| formula | symmetry | functional | remark | magnetization M [μ_B/atom] |
|---|---|---|---|---|
| intermetallic CrSn<sub>2</sub> | P6<sub>2</sub>22, #180 | PBEsol | not the ground state | 0.8 |
| intermetallic Fe<sub>7</sub>Al<sub>2</sub> | P-3m1, #164 | WC | - | 1.5 |